1. 4H-SiC, defect pair of a substitutional vanadium impurity at the silicon site and a substitutional chlorine impurity at the carbon site, lowest-energy structure taken separately for each charge: DD-r2SCAN (remark: the spin is unsure; not checked against measurements) algebraically smallest eigenvalue of P_ij, the elastic dipole tensor, in the +1 charge state with E_F at the valence-band edge (positive if the crystal expands) 10.1 eV, middle eigenvalue of the elastic dipole tensor, charge state +1, E_F at the valence band maximum (positive for lattice expansion) 27.5 eV, elastic dipole tensor, max. principal value (q = +1, E_F at VBM, > 0 for expansion) 29.2 eV
2. amorphous MgAl2O4, one N2 molecule, at one cell's bottleneck, centred 1.59 Å from the nearest atom of the undisturbed glass, closest contact N to Mg 2.17 Å: transition-state theory on r2SCAN+rVV10 (remark: not checked against measurements; a learned potential made the glass; bonds of the glass change; what the saddle joins is unconfirmed; a lower path may be missing; the top is approximate, as no saddle converged; uncertain by an order of magnitude or more; a real film may be far more permeable) log10(P in mol/m/s/Pa) for the given cell, dilute-gas regime, 25 °C -80.2, log10(P in mol/m/s/Pa) for the given cell, dilute-gas regime, 200 °C -56.2, log10(P in mol/m/s/Pa) for the given cell, dilute-gas regime, 400 °C -43.9
3. Ge(100)-p(2×2) (clean, buckled dimers), band of the rock of CH3 bonded to Si (the highest in wavenumber of 3 such; 3 modes per cell) at the reacting site after the step SiMe3(NMe2) → SiMe3* + NMe2*, cell area 1.3 nm²: DFT (PBEsol) (remark: not checked against measurements; the product may have lower forms; rough, from few k-points) infrared intensity per cell, sum of the two in-plane polarizations 450 km/mol
4. bare TiN(100), ordered monolayer of the sulfonic acid C4H10O3S (R-SO3H → RSO3* + ½ H2, R = butyl): optB88-vdW on rev-vdW-DF2 geometries (remark: not checked against measurements; a small difference, which magnifies errors) incremental reaction energy per added molecule (3.20 → 3.74 nm⁻², negative if exothermic) -2.5 eV, incremental reaction energy per added molecule (3.74 → 4.48 nm⁻², negative if exothermic) -3.3 eV
5. CH2CH(CH)O* + O* → CHCH(CH)O* + OH* on Ir(100): harmonic transition-state theory on RPBE//rev-vdW-DF2 log₁₀(k_1/s⁻¹), forward step, per site with θ = 1 for each adsorbed reactant, T = 200 °C 3.1, log₁₀(k_1/s⁻¹), forward step, per site with θ = 1 for each adsorbed reactant, T = 300 °C 4.8, log₁₀(k_1/s⁻¹), forward step, per site with θ = 1 for each adsorbed reactant, T = 400 °C 6.1, log10 of the reverse rate constant in s⁻¹ at 300 °C, per site at unit coverages 3.2
6. conversion of Al(N(CH3)2)2 and NiCl2 into Al(N(CH3)2)2Cl and NiCl (all adsorbed) on the aluminum-terminated (100) face of NiAl: RPBE//rev-vdW-DF2 (remark: this method puts whole depositions too far uphill) ΔE_r (each adsorbed species calculated separately) -0.32 eV
7. hydroxylated hexagonal La2O3(0001), with 10.0 OH per nm², band of the bend of OH bonded to two La (mixed with the bend of OH bonded to three La; the 2nd highest in wavenumber of 3 such; one mode per cell) at the reacting site before the step O-H* + MoO2Cl2 → O-MoO2Cl* + HCl, 1.2 nm² cell: r2SCAN+rVV10 (remark: such values missed their lab check in r2SCAN+rVV10; one of several forms of this termination) harmonic frequency 628 cm-1, vibrational wavenumber in the harmonic approximation with hydrogen exchanged for deuterium 467 cm-1
8. thermal ALD of PtSi on Si-terminated PtSi(011) (axes b < a < c) from Pt(CH2CHCH2)2, then Si3H8, doses: 10 Pa for 2 s then 100 Pa for 10 s, with 5 s purges: a mean-field microkinetic model on rev-vdW-DF2 (worse than guessing on published processes) (remark: this model missed its lab check; growth from the precursor alone may be false; the model has no sink for the precursor's carbon, so any that stays limits growth; no sign that the precursor is stable; saturation is unsure, as dense layers rebuild the surface; rests on which adsorbates are assumed to crowd each other; near this end, a gap in growth may be false, as a full layer can jam in the model) high-temperature end of the ALD window for a scan from 50 to 400 °C 150 °C